Computed values

Crystal  Space group  System  Functional  Remark  Result  expt.
Na3AsSe4  P-421c, no. 114  -  PBE  -  bulk modulus 19 GPa  -
Sn2Ge2TeSe7  -  atomically thin sheet  r2SCAN+D3(BJ)  doubtful  electron affinity 5.7 eV  -
InGaS2 (100) surface  Pmn21, no. 31  3.8-Å-thick slab  HSEsol  -  calculated band gap 1.8 eV  -
CuCrBr4  P2/m, no. 10  S substitutional on Br (S_{Br}) (next to 1 Cr and 2 Cu), 1 in every 16 substituted  rVV10  -  density of states within about 0.4 eV of the Fermi level 0.459 states/eV per atom; spin polarisation near the Fermi level 65.99 %; net spin moment of the cell 11 μB; largest spin moment on one atom 2.835 μB  -
SnGe  P3m1  (11-20) surface, 4.3 Å film, hydrogen-capped  LDA  doubtful: it includes the strain energy of another functional's geometry  surface energy relative to the bulk and H2 molecules 0.302 J/m²  -
ilmenite NiTiO3  R-3  -  r2SCAN+rVV10  -  largest spin moment on one atom 1.623 μB  ordered moment = 2.25 μB (ilmenite, for Ni)
CdZnTe2  Cm, no. 8  -  Stillinger-Weber (force field)  -  volume 31 Å³/atom  -
zirconia (ZrO2)  Pca21, no. 29  (100) slab, 7.9-Å-thick slab  PBEsol  doubtful: the cells may differ in a second way, such as a distortion that only some of them made, so their differences needn't come from the stated change  surface energy 1.4 J/m2  ZrO2 (monoclinic, P21/c): mean surface energy = 1.9 J/m² (surface enthalpy, derived from calorimetric data)